Simulation summary

At the r2SCAN level, tetragonal InHfIr2 (space group I4/mmm) shows a N(E_F) of 0.21 per eV per atom.
At the r2SCAN level, orthorhombic CuNdGe2 (space group Cmcm) shows a N(E_F) of 0.21 per eV per atom.
According to r2SCAN, orthorhombic Au2PdBa6 (space group Pnnm) has a N(E_F) of 0.63 per eV per atom.
According to r2SCAN, monoclinic Au2Rb2Cs6O (space group C2/m) has a N(E_F) of 0.51 per eV per atom.
At the r2SCAN level, orthorhombic CuPdTi4 (space group Cmmm) shows a N(E_F) of 0.60 per eV per atom.
According to r2SCAN, hexagonal In3Cu2PdSc3 (space group P-62m) has a N(E_F) of 0.49 per eV per atom.
According to r2SCAN, cubic InAuLi2 (space group F-43m) has a N(E_F) of 0.29 per eV per atom.
According to r2SCAN, Nb14PtSn (space group Cmmm) has a N(E_F) of 0.90 per eV per atom.
At the r2SCAN level, tetragonal GaRh4Mg2Si (space group P4/mmm) shows a N(E_F) of 0.19 per eV per atom.
At the r2SCAN level, monoclinic Cu8Pt3 (space group C2/m) shows a N(E_F) of 0.30 per eV per atom.
At the r2SCAN level, orthorhombic Al2Pt3Rh (space group Pmc2_1) shows a N(E_F) of 0.41 per eV per atom.
At the r2SCAN level, Ni4CoFeS8 (space group F-43m) shows a N(E_F) of 0.58 per eV per atom.
According to r2SCAN+rVV10, orthorhombic TeSe (space group Cmcm) has a N(E_F) of 0.52 per eV per atom.
According to r2SCAN, SrYIr4 (space group F-43m) has a N(E_F) of 0.96 per eV per atom.
According to r2SCAN, tetragonal CuPd3La2Sb4 (space group P-4m2) has a N(E_F) of 0.33 per eV per atom.
At the r2SCAN level, triclinic Mo4V7Nb (space group P-1) shows a N(E_F) of 1.15 per eV per atom.